Computed values

a-InGaZnO4 at a surface coverage of 6.9 OH/nm², reaction OH* + NH3 → NH2* + H2O (surface group's replacement), simulation box cross-sectional area: 1.16 nm2
functional: r2SCAN+rVV10
remark: one patch of a glass that a learned potential made
length of the new Ga-N bond in the product: 1.84 Å

regular As-As bond near the Al2O3/As-terminated GaAs(001) interface, 1.0 Å into the GaAs from interface 1, the upper As-terminated (001) face of GaAs against Al2O3, total charge 0, reaction: As-As + NH3 → As-NH2 + H-As
functional: DFT (r2SCAN)
remark: one path at one site in one model; the products have a lower arrangement; not checked against measurements
energy of the final state relative to the neutral site alone and NH3 in the gas: 1.18 eV

wurtzite GaN (P63mc), Mn on Ga's site next to interstitial Be, charge +1, spin 5/2, about Cs symmetry, nucleus: N with 1 Be at 1.66 Å, 3 Ga at 1.98 to 2.06 Å and 1 Mn at 2.18 Å, 2.18 Å from the atom with the most spin, mean of 2 alike
functional: DD-PBE0 on HSE06 geometries
isotropic ¹⁴N hyperfine coupling a: 2.96 MHz
axial ¹⁴N hyperfine coupling b (A∥ = a + 2b): 0.46 MHz
quadrupole coupling eQVzz/h of ¹⁴N: -1.15 MHz
net spin on the atom (in its Voronoi cell): 0.068 electrons

Sn–N hydrolysis step in wet etching of surface-oxidized tin nitride by pure water (SnF3-NHSn(OH)3 cluster), hydrolysis in pure water, 3 additional explicit water molecules
functional: PBE0-D3(BJ)/SMD//B3LYP-D4
remark: this method missed its lab check; includes the metal's uptake of water; the metal may hold too few waters; forms with a further bridge, which can be much lower, were left out
Gibbs energy of the reactant complex relative to the separated reactants (25 °C): -166.9 kJ/mol
Gibbs energy of the transition state relative to the separated reactants (Sn-N breaks, 25 °C): -81.3 kJ/mol
Gibbs energy of the product complex relative to the separated reactants (25 °C): -169.2 kJ/mol

a-SiO2 at a surface coverage of 4.1 OH/nm², reaction (O)2Zr(NMe2)2* + H2O → (O)2Zr(NMe2)(OH)* + HNMe2 (co-reactant's ligand exchange; following O-H* + Zr(NMe2)4 → O-Zr(NMe2)3* + HNMe2 and then O-H* + O-Zr(NMe2)3* → (O)2Zr(NMe2)2* + HNMe2; the grafted Zr is bonded to two O and one OH of the surface), simulation box cross-sectional area: 1.45 nm2
functional: HSE06-D3(BJ)//r2SCAN+rVV10
remark: not checked against measurements; one patch of a glass that a learned potential made
reaction energy (from the separated reactants to the separated products): -0.52 eV
reaction energy (from the separated reactants to the separated products, at the best site found): -0.60 eV
reaction energy (from the separated reactants to the adsorbed products, before desorption): -1.65 eV
desorption energy of the gaseous product: 1.13 eV

orthorhombic RhSi (Pnma), Mn_i diffusion, b is the shortest and c the longest lattice vector
functional: optB86b-vdW on r2SCAN geometries
remark: not checked against measurements
migration barrier (along [010]): 1.13 eV
migration barrier (within the (100) plane): 1.25 eV
migration barrier (in all three dimensions): 1.82 eV
solution energy at the highest saddle (against bulk Mn): 3.65 eV

bare θ-TaN(0001), ending in Ta, C atom (in C5HF6O2; bonded to O and 2 C, and to Ta of the surface; one of 2 alike) of reacted hexafluoroacetylacetone (enol) (split into C5HF6O2 (on Ta) and H (on Ta)), coverage 1.12 per nm²
functional: r2SCAN on r2SCAN+rVV10 geometries
remark: the surface is metastable, as it has a lower form; other products may be lower
Bader charge of C (ground state): 0.19 e
Bader charge of C (with the core hole, counting its charge): -0.64 e
adsorbate's gain of Bader electrons with the core hole (which overstates the charge transfer): 0.77

BPSG (Si28B6P4O75 model, Si:B:P = 14:3:2), reaction Si-O + H2S → Si-SH + H-O of one molecule with one Si-O bond, one bond chosen as representative, 1.62 Å long, coordination 4 O at the attacked Si and 2 Si at the leaving O, angle at that O 143°
functional: r2SCAN+rVV10
remark: this method missed its lab check on reaction energies; the glass is a bond-switching model
reaction energy (from the free gas and the empty glass, negative if favourable): 1.59 eV

a regular Si-O bond near the interface of SiO2 on the polar faces of Al0.25Ga0.75N, 1.4 Å into the amorphous SiO2 from interface 2, the N face, (000-1), of Al0.25Ga0.75N against SiO2, total charge 0, reaction: Si-O + H2 → Si-H + H-O
functional: DFT (r2SCAN)
remark: one path at one site in one model; the bonds that change differ from those named; the reactants have a lower arrangement; the products have a lower arrangement; only H's modes are counted; not checked against measurements
zero-point correction to the forward barrier (with hydrogen): 0.103 eV
zero-point correction to the forward barrier (with deuterium): 0.073 eV
zero-point correction to the reverse barrier (with hydrogen): -0.108 eV
zero-point correction to the reverse barrier (with deuterium): -0.076 eV
zero-point correction to the reaction energy (with hydrogen): 0.211 eV
zero-point correction to the reaction energy (with deuterium): 0.149 eV

the aqueous equilibrium [In(C3H4N2)2(H2O)4]³⁺ ⇌ [In(C3H4N2)2(OH)(H2O)3]²⁺ + H⁺, ligand, in any protonation state: imidazole
functional: PBE0-D3(BJ)/SMD//B3LYP-D4 with 12 explicit outer waters
remark: the same calculation in ωB97M-V/SMD missed its lab check; the method's mean absolute error on like measurements is 2.2 log units; a structure keeps a stray imaginary mode
pKa at 25 °C: 3.6

(2×1)-reconstructed Si0.5Ge0.5(100) with each dimer atom capped by a single Cl, O atom (bonded to O, and to Si of the surface; O-O 1.51 Å, O-surface Si 1.76 Å) of intact adsorbed O2, adsorbed at a surface density of 0.82 × 10¹⁴ per cm²
functional: r2SCAN on r2SCAN+rVV10 geometries
remark: one random arrangement of the alloy; at best metastable, as a reacted form is lower; a bond of the surface opens; less sure, as electrons probably drifted into a level that the hole pulls down
Bader charge of O (with the core hole, counting its charge): -0.54 e
adsorbate's gain of Bader electrons with the core hole (which overstates the charge transfer): 0.70

HfO2(001) (monoclinic, clean surface), ordered monolayer of the sulfonic acid C6H6O3S (R-SO3H → RSO3* + H*, R = phenyl, H* on a surface anion), coverage 2.53 molecules nm⁻², 2 per surface cell
functional: optB88-vdW on rev-vdW-DF2 geometries
remark: this kind of calculation missed its lab check; such changes were mostly too negative; the surface may rebuild to a lower form; includes a rearrangement of the surface
change in work function on coating (the step in the vacuum level, with no band bending): -0.93 eV

polar orthorhombic Hf0.5Zr0.5O2 whose cation sites are 3.12% Al and 3.12% Sc, with 1.56% of the O sites vacant to compensate, no applied stress, one quasirandom Hf15Zr15AlScO63 supercell, single-domain homogeneous reversal by way of the T phase (P4_2/nmc)
functional: DFT (r2SCAN)
remark: the same calculation in r2SCAN+rVV10 missed its lab check; real films switch at far lower fields
intrinsic coercive field from the path's steepest slope (forward): 9.7 MV/cm
intrinsic coercive field from the path's steepest slope (backward): 8.9 MV/cm

cubic Cu (Fm-3m), randomly distributed substitutional Mo on Cu sites, 12.0 per 100 host sites, ferromagnetic initial configuration
functional: DFT (PBEsol)
remark: relaxed without spin
shortest distance from Mo to the nearest Mo: 2.25 Å
shortest distance from Mo to the nearest Cu: 2.51 Å
shortest distance from Cu to the nearest Cu: 2.40 Å

single Pt adatom on uncoated TaC(100)
functional: transition-state theory on RPBE with r2SCAN+rVV10's prefactor
remark: the same calculation in r2SCAN+rVV10 missed its lab check on barriers
rate per path of hopping in the easiest direction (25 °C): 4.5e+06 s⁻¹
rate per path of hopping in the easiest direction (100 °C): 5.4e+07 s⁻¹
rate per path of hopping in the easiest direction (250 °C): 9.3e+08 s⁻¹
rate per path of hopping in the easiest direction (400 °C): 4.5e+09 s⁻¹

initially bare tetragonal SrTiO3(001), TiO2-ended, after adsorbing 7.4 HCl per nm², 1.21 nm² cell
functional: r2SCAN+rVV10
remark: a rebuilt layer, which a real surface needn't reach
mean Bader charge before the modification (lifted surface Sr bonded to 4 Cl of the added atoms): 1.62 e
mean Bader charge after the modification (lifted surface Sr bonded to 4 Cl of the added atoms): 1.63 e
mean length of the intact back bonds to O before the modification (lifted surface Sr bonded to 4 Cl of the added atoms): 2.671 Å
mean length of the intact back bonds to O after the modification (lifted surface Sr bonded to 4 Cl of the added atoms): 2.829 Å

tetragonal ordered Ga0.5Al0.5Sb (P-4m2), silicon in an interstitial position (Si_i), ordered alloy, chemical potentials referenced to the elemental phases
functional: hybrid DFT (HSE06)
remark: a lower state may be missing; not checked against measurements
formation energy with Fermi level in mid gap: 3.24 eV
most stable charge with Fermi level in mid gap: 2 e
formation energy with Fermi level at valence band top (charge +2): 2.15 eV
formation energy with Fermi level at valence band top (charge 0): 3.40 eV
formation energy with Fermi level at valence band top (charge -1): 4.43 eV

amorphous In-Ga-Zn oxide (In:Ga:Zn = 1:1:4), Ga atom (bonded to 4 O; to 5 O without the defect; 2.32 Å from the defect) at an O vacancy (charge +2; the missing O was bonded to 1 In, 1 Ga and 2 Zn; nearest metals Zn at 2.1 Å, Zn at 2.3 Å, Ga at 2.3 Å, In at 2.6 Å and Ga at 2.9 Å)
functional: DFT (r2SCAN)
remark: not checked against measurements; a learned potential made the glass; without the cell's charged background, about 0.2 eV higher per unit of positive charge; with the core hole its sign may differ
initial-state Ga 1s binding-energy shift (relative to its element's mean in the defect-free film): 0.56 eV
initial-state Ga 1s binding-energy shift (relative to the same atom without the defect): 0.30 eV

an N vacancy with added O near the interface of HfO2 on GaN(0001), 1.5 Å into the GaN from interface 1, the Ga face, (0001), of GaN against HfO2
functional: HISS
remark: one site in one model; a metastable level in HSE06; the same calculation in HSE06 missed its lab check
transition level above valence band of GaN (+1/0): 3.89 eV

orthorhombic PtSi (Pnma), free-standing (010) slab, 1.45 nm thick,, 8-layer slab
functional: DFT (r2SCAN)
remark: this method missed its lab check on elements' work functions
work function: 4.96 eV

HCl-covered 4H-SiC(11-20) (11.2 HCl per nm², starting from the bare surface), periodic surface cell, 1.07 nm² in area
functional: r2SCAN+rVV10
remark: a rebuilt layer, which a real surface needn't reach; this method missed its lab check on level shifts
highest occupied level of the slab's upper half (relative to vacuum): -7.21 eV
lowest unoccupied level of the slab's upper half (relative to vacuum): -3.79 eV

Zr at the metal/ceramic-type coincidence boundary joining Ir(111) to the Si-terminated (111) face of 3C-SiC, one solute atom per 0.77 nm², with SiC strained 1.9% and 1.9% to fit a 4:3 surface-cell match at 30° rotation
functional: DFT (r2SCAN)
remark: not checked against measurements; an idealized interface, with no sites tried inside the SiC
segregation energy from a substitutional site in bulk Ir (negative if bound) (most stable site): -0.85 eV

α-Al2O3 (R-3c), substitutional sodium on the aluminum site (Na_Al), charge -1, spin 1/2, about C1 symmetry, nucleus: O with 3 Al at 1.87 to 1.96 Å and 1 Na at 2.10 Å, with the most spin
functional: PBEsol on HSE06 geometries
isotropic ¹⁷O hyperfine coupling a: -26.4 MHz
axial ¹⁷O hyperfine coupling b (A∥ = a + 2b): -76.0 MHz
quadrupole coupling eQVzz/h of ¹⁷O: -6.72 MHz
net spin on the atom (in its Voronoi cell): 0.476 electrons

hexagonal TiB2 (P6/mmm), substitutional chromium on the titanium site (Cr_Ti)
functional: PBEsol on r2SCAN geometries
remark: not checked against measurements; may not be converged with the cell's size
solution energy (against bulk Cr and bulk Ti): 2.58 eV

(110)-oriented molybdenum with 4.8 × 10¹⁴ sulfur atoms/cm² added to its bare surface, recoil ejection of Mo from the surface, outward normal kick, Mo site with 10 Mo-Mo and 1 Mo-S bonds to the surface, 1.83 Å down from the uppermost atom, 0.84 nm² surface cell at 0 K
functional: r2SCAN+rVV10 on r2SCAN geometries
remark: the same calculation in r2SCAN missed its lab check on differences between elements' cohesive energies
frozen-atom removal energy (to take neutral Mo far away with every atom frozen): 7.54 eV

aqueous Sn-O scission with HCl as the etching species (Sn(OH)2F-OSn(OH)3 cluster for SnO2), reactants plus 3 explicit H2O, preformed etchant complex conc. 1 M, incoming group attaches to the metal first
functional: ωB97M-V/C-PCM//B3LYP-D4
remark: this method missed its lab check; the change with temperature is unreliable; the metal has fewer neighbors than in many solids, so may react far more easily than its film; the metal may hold too few waters; ωB97M-V's barriers on metals are below measured ones; forms with a further bridge, which can be much lower, were left out
log10 of the Eyring rate per bond in s⁻¹ (80 °C, 1 mol/L of preassociated etchant): 5.2

monoclinic (P21/c) Hf0.5Zr0.5O2 with Y on 12.5% of the cation sites and F on 6.25% of the anion sites, stress-free, one quasi-random Hf14Zr14Y4O60F4 cell
functional: r2SCAN+rVV10
density: 7.549 g/cm³
effective polar phonon frequency: 340 cm-1

gaseous InMe2Cl, name: chlorodimethylindium
functional: G0W0@ωB97X-D3(BJ)//ωB97X-D3(BJ)
remark: not checked against measurements
binding energy of occupied level 8 (counted from the highest, with levels of like energy grouped): 23.4 eV
binding energy of occupied level 9 (counted from the highest, with levels of like energy grouped): 24.8 eV
binding energy of occupied level 10 (counted from the highest, with levels of like energy grouped): 24.9 eV

reaction Al(CH3)2(Cp)* → Al(CH3)(Cp)* + CH3* on Al-terminated RuAl(100)
functional: harmonic transition-state theory on rev-vdW-DF2
remark: this method missed its lab check on barriers; an adsorbate's ring lies on the surface, and has nearly left its metal
log10 of the forward rate constant in s⁻¹ (200 °C): 5.1
log10 of the forward rate constant in s⁻¹ (300 °C): 6.5
log10 of the forward rate constant in s⁻¹ (400 °C): 7.5

a 5-atom Zn cluster on TiN(111), with a full layer of O in the places of the next N, lowest form found, unreacted with the surface
functional: RPBE
remark: the same calculation in r2SCAN+rVV10 missed its lab check; a larger cell may hold a lower, longer shape; an idealized termination
binding energy per atom against isolated adatoms (positive if bound): 0.27 eV
energy to detach one atom as an isolated adatom: 0.22 eV
energy per atom relative to the bulk metal: 0.46 eV
binding energy per atom against free atoms (positive if bound): 0.28 eV
energy to split into adsorbed clusters of 3 and 2 atoms: 0.65 eV

hexagonal GeO2, substitutional fluorine on the oxygen site complexed with substitutional yttrium on the germanium site (F_O–Y_Ge), q = -2
functional: DFT (r2SCAN)
Bader charge of Ge (one atom 2.3 Å from the defect's centre): 1.36 e
Bader charge of O (mean over 2 atoms 2.6 Å from the defect's centre): -1.29 e
Bader charge of Ge (one atom 2.9 Å from the defect's centre): 2.55 e
Bader charge of O (mean over 2 atoms 2.9 Å from the defect's centre): -1.29 e
Bader charge of O (one atom 3.3 Å from the defect's centre): -1.26 e
Bader charge of O (mean over 2 atoms 3.4 Å from the defect's centre): -1.27 e

wurtzite AlN (P63mc), Hf on Al's site next to a vacancy of N, charge -1, spin 1/2, about C1 symmetry
functional: DD-PBE0 on HSE06 geometries
net spin on all the Al atoms: 0.43 electrons
net spin on all the Hf atoms: 0.33 electrons
net spin on all the N atoms: 0.24 electrons